Simulation summary

r2SCAN+rVV10 run on a free-standing (101) film of 6 cation layers cut from tetragonal (P42/nmc) Hf0.5Zr0.5O2, indexed on a 3.6 × 3.6 × 5.2 Å cell, Hf and Zr in alternate planes, bare, doped with 1 N for O and 1 F for O per 45 Å² cell, dopants in the outermost cation layer (remark: this method missed its lab check; the doped film is only metastable; the doped film is only metastable with the dopants in the middle) finished: segregation energy from the film's middle (negative if favorable) = -0.875 eV per N
LDA on r2SCAN+rVV10 geometries run on vacuum-separated ZrO₂ (010) slab containing 6 cation planes and constructed from the non-centrosymmetric orthorhombic structure (space group Pca2_1), polar axis c, 2×1 cell, bare, doped with 2 N for O and 1 O vacancy per 54 Å² cell, dopants in the second cation layer (remark: the same calculation in r2SCAN+rVV10 missed its lab check; the doped film is only metastable; includes a rearrangement of a face with the dopants in the middle) finished: segregation energy from the film's middle (negative if favorable) = -0.071 eV per N
one-shot HSE06 on r2SCAN+rVV10 orbitals and geometries run on vacuum-separated HfO₂ (001) slab containing 6 cation planes and constructed from the non-centrosymmetric orthorhombic structure (space group Pca2_1), polar axis c, 1×2 cell, with 2 × (OH⁻ added on the positive face and H⁺ added on the negative face), doped with 2 N for O and 1 O vacancy per 52 Å² cell, dopants in the outermost cation layer at the polarization's positive face (remark: the same calculation in r2SCAN+rVV10 missed its lab check; includes a lasting rearrangement of the host; the doped film is only metastable with the dopants in the middle; includes a rearrangement of a face with the dopants in the middle) finished: segregation energy from the film's middle (negative if favorable) = -0.768 eV per N